DFT results

compound & symmetry & system & theory & separation of the neighboring osmium atoms pulled apart most under tensile loading to 12.5% strain [Å] \\
\hline
Os (osmium) & P63/mmc, #194 & [10-10] tensile deformation with full transverse and shear relaxation & r2SCAN meta-GGA & 2.988 \\